Computed values

| Crystal | Space group | Case | Method | Remark | Result | experiment |
|---|---|---|---|---|---|---|
| Sr2LuTaO6 | C2/m | - | r2SCAN | - | static dielectric constant 30.5 | - |
| Co2TiZr | Fm-3m, no. 225 | - | r2SCAN | - | crystallographic density Dx 7.12 g/cc; signed distance to the hull of all other phases (positive above) 40 meV atom⁻¹; cohesive energy 5.28 eV per atom; total density of states (TDOS) at EF 0.54 per eV per atom | - |
| AuBa2Pd(001) surface | Amm2, no. 38 | - | r2SCAN | - | surface energy per unit area 0.33 J/m^2 | - |
| Cu2HfSi2 | Immm, no. 71 | - | r2SCAN | - | volume per atom 14.1 Å³/atom | - |
| B2GaIr3 | I-4m2, no. 119 | - | r2SCAN | - | volume per atom 11.9 Å³/atom | - |
| BiCl6Y | R-3, no. 148 | Ca at the Y position | the study of a defect (r2SCAN+rVV10, against HSE06's band edges, with one trapped carrier's self-interaction removed) | - | formation energy of the defect with the Fermi level at mid-gap, under growth conditions that favour it 0.11 eV | - |
| AlLi2Pt | F-43m, no. 216 | - | PBE | - | crystallographic density Dx 7.07 g/cc; signed distance to the hull of all other phases (positive above) -71 meV atom⁻¹; cohesive energy 3.75 eV per atom; total density of states (TDOS) at EF 0.35 per eV per atom | - |
| CdLu2Se4 | P2/c, no. 13 | - | r2SCAN+rVV10 | - | volume per atom 26.6 Å³/atom | - |
| BeZnAl6As8 | P3m1 | - | r2SCAN | - | magnetization M 0.00 μB per atom | - |
| V2RhIr | Amm2 | - | r2SCAN | - | volume per atom 13.5 Å³/atom | - |
| strontium dihydroxide | Pnma, no. 62 | - | HSE06 | - | calculated VBM–CBM gap 6.00 eV | - |
| BeIr3Pa(111) surface | Pm-3m, no. 221 | - | r2SCAN | - | surface energy per unit area 1.57 J/m^2 | - |
| SrRh2P2 | I4/mmm | (001) surface | PBE | - | surface energy per unit area 0.67 J/m^2 | - |
| TaC on 1.2 nm HfO2 and 0.4 nm SiO2, cap plane with 1 Ta, oxygen plane with 3 C | - | - | PBEsol | - | ideal work of separation 8.83 J/m^2 | - |
| GaN:C | - | - | VASP (PBE+U) | - | level position in the gap, Et − E_VBM 0.8810 eV; hole capture barrier 0.205 eV; temperature position of the DLTS peak 402 K | - |
| wurtzite MgSe | P63mc | - | r2SCAN | - | volume per atom 26.3 Å³/atom | - |
| 5% MoS2-alloyed WS2:Nb (N_Nb = 10^20.25 cm⁻³, T_growth = 900 °C, anion share = 0.7) | - | - | VASP (PBEsol) | in holes, at the solubility limit | base-10 logarithm of the doping limit per cm³ 20.75 | - |
| titanium overlayer separated from the (110) surface of InP by 3 planes of MgS | - | - | Our DFT code (PBE) | - | n-type barrier height φBn 0.498 eV; log10 of the midgap density of states 12.36 per eV and cm²; ideal work of separation 1.18 J/m^2 | - |
| barium tin tetrafluoride | P4/nmm, no. 129 | - | r2SCAN, with faces that a learned potential relaxed and DFT didn't | - | 5 nm particle formation energy from slabs optimized with a machine learning potential rather than DFT -3.300 eV per atom | - |
| half-Heusler BiLiMg | - | - | HSE06 | - | calculated Eg (direct) 0.74 eV | band gap = 0.4 eV (antifluorite type) |
| Al8Cu4Zr | I4/mmm, no. 139 | - | r2SCAN | - | crystallographic density Dx 4.82 g/cc; cohesive energy 4.02 eV per atom; total density of states (TDOS) at EF 0.287 per eV per atom | - |
| NiO4Pd | Fdd2, no. 43 | - | r2SCAN+rVV10 | - | crystallographic density Dx 6.74 g/cc; cohesive energy 4.12 eV per atom | - |
| melilite-type Ca2Ge2MgO7 | - | - | r2SCAN | - | calculated VBM–CBM gap 4.32 eV | - |
| Li3S4V | P-43m, no. 215 | - | DD-r2SCANH | - | excess of the smallest direct bandgap over the fundamental bandgap at the DD-r2SCANH level 0.30 eV | - |